Calculated properties

monoclinic Bi4 S1 Se7 (Cm) was studied in rMS-RPBEl (remark: doubtful: it includes the strain energy of another functional's geometry), where its ΔE$_{mix}$ vs. C2/m BiSe$_{2}$ and C2/m BiS$_{2}$ equals 0.830 meV/atom. monoclinic Bi2 S3 Se1 (Cm) was studied in rMS-RPBEl (remark: doubtful: it includes the strain energy of another functional's geometry), where its ΔE$_{mix}$ vs. C2/m BiSe$_{2}$ and C2/m BiS$_{2}$ equals 4.761 meV/atom.